Calculated properties

| formula | space group | method | result |
|---|---|---|---|
| C16H16N2 | P21/c | r2SCAN+rVV10 | average QTAIM atomic volume of C 10.8 Å³; average QTAIM atomic volume of H 6.7 Å³; average QTAIM atomic volume of N 14.6 Å³ |
| CrTa2O5N | P1 | r2SCAN+U | average QTAIM atomic volume of Cr 7.9 Å³; average QTAIM atomic volume of Ta 9.2 Å³; average QTAIM atomic volume of O 12.3 Å³; average QTAIM atomic volume of N 13.1 Å³ |
| Ni2MnCl6 | C2/m | r2SCAN+U+rVV10 | average QTAIM atomic volume of Ni 10.1 Å³; average QTAIM atomic volume of Mn 10.9 Å³; average QTAIM atomic volume of Cl 26.2 Å³ |
| YPt3Al2 | P63/mmc | r²SCAN | average QTAIM atomic volume of Y 14.1 Å³; average QTAIM atomic volume of Pt 25.4 Å³; average QTAIM atomic volume of Al 6.1 Å³ |
| C13H21Cl2Ir | P-1 | r2SCAN+rVV10 | average QTAIM atomic volume of Ir 16.8 Å³; average QTAIM atomic volume of C 8.8 Å³; average QTAIM atomic volume of H 6.5 Å³; average QTAIM atomic volume of Cl 29.7 Å³ |
| NaAu4Ga2 | P21/c | r²SCAN | average QTAIM atomic volume of Na 8.7 Å³; average QTAIM atomic volume of Au 22.8 Å³; average QTAIM atomic volume of Ga 14.1 Å³ |
| Ni8B2As | C2/m | r²SCAN | average QTAIM atomic volume of Ni 10.1 Å³; average QTAIM atomic volume of B 7.3 Å³; average QTAIM atomic volume of As 14.5 Å³ |
| ScPd9Cu2 | P4/mmm | r²SCAN | average QTAIM atomic volume of Sc 9.7 Å³; average QTAIM atomic volume of Pd 16.0 Å³; average QTAIM atomic volume of Cu 11.3 Å³ |
| ScAuGe | Pnma | r²SCAN | average QTAIM atomic volume of Sc 11.5 Å³; average QTAIM atomic volume of Au 23.0 Å³; average QTAIM atomic volume of Ge 20.1 Å³ |
| AgIn(SO4)2 | R-3 | r²SCAN | average QTAIM atomic volume of Ag 19.4 Å³; average QTAIM atomic volume of In 11.2 Å³; average QTAIM atomic volume of S 3.4 Å³; average QTAIM atomic volume of O 13.8 Å³ |
| Ti3FeAl3Ge2 | P-62m | r²SCAN | average QTAIM atomic volume of Ti 11.3 Å³; average QTAIM atomic volume of Fe 26.3 Å³; average QTAIM atomic volume of Al 8.0 Å³; average QTAIM atomic volume of Ge 26.3 Å³ |
| Am2O2I | C2/m | r²SCAN | average QTAIM atomic volume of Am 21.3 Å³; average QTAIM atomic volume of O 14.0 Å³; average QTAIM atomic volume of I 42.1 Å³ |